DFT results

Q: What does r2SCAN+U+rVV10 give for Fe2(C2O4)(HPO4)2·4H2O [P21/c]?
A: The calculated direct gap Eg^dir is 2.93 eV.

Task: estimate the HSE06 result for TlAlS2 [C2/c].
Answer: calculated band-gap energy 2.52 eV